DFT results

Nb8Mn (I4/mmm), neutral Nb vacancy (14-fold site), 27-atom cell, Mn-rich / DFT (PBEsol) / ΔEf: 3.43 eV
Pt3Pd13 (Amm2), neutral palladium-site vacancy (site 1 of 7), 32-atom cell, Pd-rich growth conditions / hybrid DFT (HSE06) (remark: doubtful: it includes the strain energy of another functional's geometry) / ΔEf: 1.33 eV
ZrSn3S7Te (P3m1), neutral tin-site vacancy (site 1 of 3), 36-atom cell, chemical potentials of the pure elements / DFT-LDA (remark: doubtful: it includes the strain energy of another functional's geometry) / ΔEf: 1.10 eV
PtPd3Se8 (C2/m), neutral palladium-site vacancy (site 1 of 2), 36-atom cell, chemical potentials of the pure elements / hybrid DFT (HSE06) (remark: doubtful: it includes the strain energy of another functional's geometry) / ΔEf: 2.42 eV
Y8Pt3PSe4 (R-3m), neutral yttrium-site vacancy (next to 3 Pt and 3 Se), 32-atom cell, chemical potentials of the pure elements / DFT (r2SCAN) (remark: doubtful: it includes the strain energy of another functional's geometry) / ΔEf: 2.29 eV
Mo2CoNi (I4/mmm), neutral molybdenum-on-cobalt antisite, 32-atom cell, chemical potentials of the pure elements / hybrid DFT (HSE06) (remark: doubtful: it includes the strain energy of another functional's geometry) / ΔEf: 0.65 eV
Ti4C2AsP (P-6m2), neutral Ti interstitial, 32-atom cell, from the pure elements / DFT (r2SCAN) / ΔEf: 3.64 eV
Zr10Ga6C (P-31m), neutral zirconium-site vacancy (site 1 of 3), 34-atom cell, chemical potentials of the pure elements / SevenNet-0 (machine-learned potential) / ΔEf: 1.53 eV
In5GaSb6 (P2), neutral In vacancy (site 1 of 3), 24-atom cell, from the pure elements / optPBE-vdW / ΔEf: 2.10 eV
In2PSb (Pm), neutral indium-site vacancy (site 5 of 6), 24-atom cell, chemical potentials of the pure elements / DFT-LDA (remark: doubtful: it includes the strain energy of another functional's geometry) / ΔEf: 3.07 eV
Y2Pd4Ga3Ge (P-4m2), neutral palladium-site vacancy (site 3 of 3), 30-atom cell, chemical potentials of the pure elements / DFT (PBEsol) / ΔEf: 1.51 eV
ScHf3Ir12 (P4/mmm), neutral iridium-site vacancy (site 4 of 5), 32-atom cell, chemical potentials of the pure elements / r2SCAN+D3(BJ)-ATM (remark: doubtful) / ΔEf: 2.47 eV
Pb3Cd2S5 (C2/m), neutral sulfur-site vacancy (site 2 of 3), 30-atom cell, chemical potentials of the pure elements / SCAN (remark: doubtful: it includes the strain energy of another functional's geometry) / ΔEf: 2.44 eV
CaPd4Au8 (C2/m), neutral calcium-on-palladium antisite, 26-atom cell, chemical potentials of the pure elements / DFT (PBEsol) / ΔEf: -0.70 eV
Mg3InAlO6 (R3m), neutral O vacancy (site 6 of 6), 33-atom cell, from the pure elements / TPSS (remark: doubtful: it includes the strain energy of another functional's geometry) / ΔEf: 4.66 eV
HfTiMo2N2 (Pm), neutral molybdenum-on-hafnium antisite, 24-atom cell, chemical potentials of the pure elements / SCAN (remark: doubtful: it includes the strain energy of another functional's geometry) / ΔEf: 1.92 eV
Au4In3Sn2Sb (P3m1), neutral tin-on-gold antisite (next to 1 Au, 1 In and 6 Sn), 30-atom cell, chemical potentials of the pure elements / DFT (r2SCAN) / ΔEf: 0.95 eV
Hf6CN2 (P-31m), neutral carbon self-interstitial, 27-atom cell, chemical potentials of the pure elements / DFT (r2SCAN) / ΔEf: -2.04 eV
Sr5Ag3 (Fmmm), neutral strontium self-interstitial, 32-atom cell, Sr-rich growth conditions / r2SCAN+D3(BJ) / ΔEf: 1.67 eV
Pt9In2Bi (P4/mmm), neutral platinum-on-indium antisite, 24-atom cell, chemical potentials of the pure elements / mBEEF (remark: doubtful: it includes the strain energy of another functional's geometry) / ΔEf: 2.50 eV
La5Sb3Br (P63/mcm), neutral lanthanum-site vacancy (8-fold site), 36-atom cell, chemical potentials of the pure elements / BEEF-vdW (remark: doubtful: it includes the strain energy of another functional's geometry) / ΔEf: 1.46 eV
MoZn3 (Pm-3m), neutral molybdenum-on-zinc antisite, 32-atom cell, Zn-rich growth conditions / PET-OMAD-S (machine-learned potential) / ΔEf: 1.82 eV
La3Bi2Te (Immm), neutral Bi-on-Te antisite, 30-atom cell, from the pure elements / r2SCAN+SOC (remark: doubtful: it includes the strain energy of another functional's geometry) / ΔEf: 1.11 eV
Sr2Pd3AgBi4 (P-4m2), neutral strontium-site vacancy, 30-atom cell, chemical potentials of the pure elements / DFT (r2SCAN) / ΔEf: 3.44 eV
ZrTiSi2Se2 (P4mm), neutral zirconium-site vacancy, 48-atom cell, chemical potentials of the pure elements / TM (remark: doubtful: it includes the strain energy of another functional's geometry) / ΔEf: 5.02 eV
In3GaAl2P6 (Pm), neutral Ga-on-Al antisite (site 1 of 2), 24-atom cell, from the pure elements / DFT (r2SCAN) / ΔEf: 0.49 eV
TiMoC (R3m), neutral carbon-site vacancy (site 2 of 2), 24-atom cell, chemical potentials of the pure elements / r2SCAN+SOC / ΔEf: 1.94 eV
Ca2SnBiO6 (R3), neutral bismuth-on-calcium antisite (site 2 of 2), 30-atom cell, chemical potentials of the pure elements / mBEEF (remark: doubtful: it includes the strain energy of another functional's geometry) / ΔEf: 4.11 eV
Cu7Ge (Fm-3m), neutral Cu vacancy (next to 12 Cu), 32-atom cell, Ge-rich / DFT (PBEsol) / ΔEf: 0.98 eV
TaNb14Rh (P4/mmm), neutral niobium-site vacancy (site 3 of 5), 32-atom cell, chemical potentials of the pure elements / SOGGA (remark: doubtful: it includes the strain energy of another functional's geometry) / ΔEf: 3.64 eV
W2Mo2GeSi7 (P4mm), neutral Ge-on-Mo antisite (next to 10 Si), 48-atom cell, from the pure elements / DFT (r2SCAN) / ΔEf: 6.56 eV
Cs2CoS2F (P-3m1), neutral fluorine self-interstitial, 24-atom cell, chemical potentials of the pure elements / DFT (PBEsol) / ΔEf: -2.24 eV